## ZnNS$_{3}$ (C2/m)
rVV10 results
remark: without LO-TO splitting
highest optical phonon frequency at Γ: 715 1/cm

## Zr2O (P-3m1)
HSE results
remark: without LO-TO splitting
highest optical phonon frequency at Γ: 418 1/cm